Computed values

PBEsol run on MnRh4Zn3 (Pmmm) finished: current-weighted electron mean free path at room temperature = 11 nm, current spin polarization (majority spin positive) = -37 %
PBEsol run on Co (P4132) finished: current-weighted electron mean free path at room temperature = 41 nm, current spin polarization (majority spin positive) = 98 %
PBEsol run on Mn2Ge (P-62m) finished: current-weighted electron mean free path at room temperature = 5.1 nm, current spin polarization (majority spin positive) = 53 %
PBEsol run on CoRu3 (P-6m2) finished: current-weighted electron mean free path at room temperature = 6.4 nm, current spin polarization (majority spin positive) = -2 %
PBEsol run on TiNiSi-type MnCoSi finished: current-weighted electron mean free path at room temperature = 5.8 nm, current spin polarization (majority spin positive) = 72 %
PBEsol run on FePt2 (I4/mmm, no. 139) finished: current-weighted electron mean free path at room temperature = 29 nm, current spin polarization (majority spin positive) = 67 %
PBEsol run on TiCoPtZn (F-43m, no. 216) finished: current-weighted electron mean free path at room temperature = 5.5 nm, absolute value of the transport spin polarization = 0.0 %
PBEsol run on Fe15Pd (Pm-3m, no. 221) finished: current-weighted electron mean free path at room temperature = 7.8 nm, current spin polarization (majority spin positive) = 56 %
PBEsol run on CrAu4 (I4/m, no. 87) finished: current-weighted electron mean free path at room temperature = 23 nm, absolute value of the transport spin polarization = 0.0 %
PBEsol run on D019 Fe3Sn (P63/mmc) finished: current-weighted electron mean free path at room temperature = 7.7 nm, current spin polarization (majority spin positive) = 55 %
PBEsol run on C15 ZrFe2 (Fd-3m, no. 227) finished: current-weighted electron mean free path at room temperature = 5.8 nm, current spin polarization (majority spin positive) = 38 %
PBEsol run on C15 GdFe2 finished: current-weighted electron mean free path at room temperature = 4.2 nm, current spin polarization (majority spin positive) = -6 %